La6ZnBi2 (P-62m) by r²SCAN+rVV10 -> number of 5d electrons per lanthanum atom in filled states 2.3, centroid of the occupied La 5d PDOS (E_F = 0) -1.40 eV, number of 4f electrons per lanthanum atom in filled states 0.1, centroid of the occupied La 4f PDOS (E_F = 0) -1.11 eV, number of 3d electrons per zinc atom in filled states 9.9, centroid of the occupied Zn 3d PDOS (E_F = 0) -6.89 eV
C₁₂H₁₂Cl₄N₂O₄ (#15) by r²SCAN+rVV10 -> number of 2p electrons per carbon atom in filled states 2.5, VBM-referenced center of mass of the occupied C 2p partial DOS -5.38 eV, number of 1s electrons per hydrogen atom in filled states 0.7, VBM-referenced center of mass of the occupied H 1s partial DOS -5.20 eV, number of 2p electrons per oxygen atom in filled states 4.5, VBM-referenced center of mass of the occupied O 2p partial DOS -3.54 eV
V₄As₂N (#55) by DFT (r2SCAN) -> number of 3d electrons per vanadium atom in filled states 3.9, centroid of the occupied V 3d PDOS (E_F = 0) -2.26 eV, number of 4s electrons per arsenic atom in filled states 1.6, centroid of the occupied As 4s PDOS (E_F = 0) -12.41 eV, number of 4p electrons per arsenic atom in filled states 3.6, centroid of the occupied As 4p PDOS (E_F = 0) -4.60 eV
Ba₂RhAuZn₆ (#225) by DFT (r2SCAN) -> number of 3d electrons per zinc atom in filled states 10, centroid of the occupied Zn 3d PDOS (E_F = 0) -7.42 eV
ordered Y₂Te₂.₅Se₀.₅ (#12) by r²SCAN+rVV10 -> number of 4d electrons per yttrium atom in filled states 1.9, number of 5s electrons per tellurium atom in filled states 1.7, centroid of the occupied Te 5s PDOS (E_F = 0) -10.46 eV, number of 5p electrons per tellurium atom in filled states 4.6, centroid of the occupied Te 5p PDOS (E_F = 0) -1.98 eV, number of 4p electrons per selenium atom in filled states 4.8
AgMo₆Se₆ (#12) by r²SCAN+rVV10 -> number of 4d electrons per silver atom in filled states 9.8, centroid of the occupied Ag 4d PDOS (E_F = 0) -3.75 eV, number of 4d electrons per molybdenum atom in filled states 5.1, centroid of the occupied Mo 4d PDOS (E_F = 0) -2.32 eV, number of 4p electrons per selenium atom in filled states 4.4, centroid of the occupied Se 4p PDOS (E_F = 0) -3.06 eV
BaRh₅Sb₃ (#63) by DFT (r2SCAN) -> number of 5p electrons per antimony atom in filled states 3.4, centroid of the occupied Sb 5p PDOS (E_F = 0) -3.97 eV
SrLa5Se8 (I-4) by r²SCAN+rVV10 -> number of 5d electrons per lanthanum atom in filled states 1.8, number of 4f electrons per lanthanum atom in filled states 0.2, centroid of the occupied La 4f PDOS (E_F = 0) -3.16 eV, number of 4p electrons per selenium atom in filled states 4.6, centroid of the occupied Se 4p PDOS (E_F = 0) -4.24 eV
BaPd₂Ge (#166) by DFT (r2SCAN) -> number of 4p electrons per germanium atom in filled states 3.2, centroid of the occupied Ge 4p PDOS (E_F = 0) -3.00 eV
thiospinel Ni₂CoS₄ by DFT (r2SCAN) -> number of 3d electrons per nickel atom in filled states 8.5, centroid of the occupied Ni 3d PDOS (E_F = 0) -2.74 eV, number of 3d electrons per cobalt atom in filled states 7.6, centroid of the occupied Co 3d PDOS (E_F = 0) -2.56 eV, number of 3p electrons per sulfur atom in filled states 4.6, centroid of the occupied S 3p PDOS (E_F = 0) -4.07 eV
La₂Pt₃Zn₅ (#72) by DFT (r2SCAN) -> number of 3d electrons per zinc atom in filled states 10, centroid of the occupied Zn 3d PDOS (E_F = 0) -7.39 eV
HfNiRhPt (#47) by DFT (r2SCAN) -> number of 5d electrons per platinum atom in filled states 8.9, centroid of the occupied Pt 5d PDOS (E_F = 0) -3.93 eV
Cs2LiGeCl5 (Cmc21) by r²SCAN+rVV10 -> number of 5p electrons per cesium atom in filled states 6.0, VBM-referenced center of mass of the occupied Cs 5p partial DOS -6.71 eV, number of 4s electrons per germanium atom in filled states 1.9, VBM-referenced center of mass of the occupied Ge 4s partial DOS -5.49 eV, number of 4p electrons per germanium atom in filled states 1.5, number of 3p electrons per chlorine atom in filled states 5.6
L21 Pd₂MnSn by DFT (r2SCAN) -> number of 5p electrons per tin atom in filled states 3.0, centroid of the occupied Sn 5p PDOS (E_F = 0) -3.84 eV
La₆RuIrAu₂ (#14) by DFT (r2SCAN) -> number of 5d electrons per lanthanum atom in filled states 2.1, centroid of the occupied La 5d PDOS (E_F = 0) -2.00 eV, number of 4f electrons per lanthanum atom in filled states 0.2, centroid of the occupied La 4f PDOS (E_F = 0) -1.95 eV, number of 4d electrons per ruthenium atom in filled states 7.4, centroid of the occupied Ru 4d PDOS (E_F = 0) -2.14 eV
GeOSe (#5) by r²SCAN+rVV10 -> number of 4s electrons per germanium atom in filled states 0.9, VBM-referenced center of mass of the occupied Ge 4s partial DOS -8.73 eV, number of 4p electrons per germanium atom in filled states 1.3, VBM-referenced center of mass of the occupied Ge 4p partial DOS -4.45 eV, number of 2p electrons per oxygen atom in filled states 5.0, VBM-referenced center of mass of the occupied O 2p partial DOS -4.11 eV